Computed values

At the r²SCAN+rVV10 with HSE06 band edges level, an orthorhombic GeS(001)/rhombohedral AlF3(01-12) heterostructure shows a barrier height for holes going from GeS to AlF3 of 7.61 eV and a barrier height for electrons going from AlF3 to GeS of -1.45 eV.
According to r²SCAN+rVV10 with HSE06 band edges, a tetragonal Bi2O2Se(101)/trigonal MgI2(0001) heterostructure has a barrier height for holes going from Bi2O2Se to MgI2 of 2.03 eV and a barrier height for electrons going from MgI2 to Bi2O2Se of -1.16 eV.
According to r²SCAN+rVV10 with HSE06 band edges, a rhombohedral InSe(0001)/tetragonal CuInSe2(101) heterostructure has a barrier height for holes going from InSe to CuInSe2 of -0.0292 eV and a barrier height for electrons going from CuInSe2 to InSe of 0.353 eV.
At the r²SCAN+rVV10 with HSE06 band edges level, a trigonal Er2O2Se(0001)/rhombohedral RbTbSe2(0001) heterostructure (remark: 4f levels left out) shows a barrier height for holes going from Er2O2Se to RbTbSe2 of -2.56 eV and a barrier height for electrons going from RbTbSe2 to Er2O2Se of -2.12 eV.
According to r²SCAN+rVV10 with HSE06 band edges, a cubic GaAs(110)/cubic AlP(110) heterostructure has a barrier height for holes going from GaAs to AlP of 1.20 eV and a barrier height for electrons going from AlP to GaAs of 0.244 eV.
At the r²SCAN+rVV10 with HSE06 band edges level, a cubic GaN(100)/cubic LiF(100) heterostructure shows a barrier height for holes going from GaN to LiF of 5.49 eV and a barrier height for electrons going from LiF to GaN of -3.36 eV.
At the r²SCAN+rVV10 with HSE06 band edges level, a tetragonal SmSF(001)/hexagonal InN(10-10) heterostructure (remark: 4f levels left out) shows a barrier height for holes going from SmSF to InN of 0.407 eV and a barrier height for electrons going from InN to SmSF of 1.76 eV.
According to r²SCAN+rVV10 with HSE06 band edges, a cubic CsPbF3(110)/cubic GaAs(110) heterostructure has a barrier height for holes going from CsPbF3 to GaAs of -1.53 eV and a barrier height for electrons going from GaAs to CsPbF3 of -0.0768 eV.